[HSE06-D3(BJ)//r2SCAN+rVV10] amorphous SiO2 with a methylated surface, used as a model of SiOCH, having 2.8 Si-CH3 and 1.4 OH per square nanometer, reaction O-H* + BuCCH → O-(BuCCH·H)* (BuCCH = 1-hexyne), A = 1.45 nm² per cell (remark: r2SCAN+rVV10 missed its lab check on barriers; one patch of a glass that a learned potential made; the slab may have a lower form): activation barrier (from the adsorbed state) = 2.19 eV, transition-state energy (relative to the separated reactants) = 1.32 eV
[optB88-vdW//r2SCAN+rVV10] clean (100)-oriented TiN surface, reaction [C4H10N]* + Ru(tmm)(CO)3 → [C4H10N]Ru(tmm)(CO)2* + CO (Ru(tmm)(CO)3 = tricarbonyl(trimethylenemethane)ruthenium) at a full inhibitor layer of butylamine (bound by BuNH2 → C4H10N* + ½ H2; 5.6 per nm²), less one molecule per cell,, A = 1.78 nm² per cell (remark: not checked against measurements; a higher saddle may lie on the way; a spectator ligand has slipped on or left its metal; an unconfirmed saddle; its electronic state is in doubt): activation barrier (from the adsorbed state) = 2.47 eV
[HSE06-D3(BJ)//r2SCAN+rVV10] Si(100) 2×1 with both atoms of every dimer bearing one Cl, etch step (*Si)2(*SiCl)GeCl + Cl2(g) → (*Si)2GeCl2 + *SiCl2 (Cl2 breaking the Ge-Si dimer bond; Ge in place of the reacting Si atom), surface area of 1.18 nm² per cell (remark: r2SCAN+rVV10 missed its lab check on barriers; a lower path may exist; its electronic state is in doubt): activation barrier (from the adsorbed state) = 1.79 eV, transition-state energy (relative to the separated reactants) = 1.60 eV, reverse barrier = 2.87 eV, overall barrier (largest rise from any state to a later one) = 1.79 eV
[r2SCAN+rVV10] Si0.5Ge0.5(100)(2×1) with one F per dimer atom, etch step F2(g) → F (on a further Ge) + F (on the site's own Ge), with none of the surface's bonds parted (the first reaction of F2 near the Ge-Si dimer bond of (*Ge)2(*SiF)GeF), surface area of 1.22 nm² per cell (remark: this method missed its lab check on barriers; another bond may react more easily; no saddle was found; one random arrangement of the alloy): activation barrier (from the start of the path) = 0.00 eV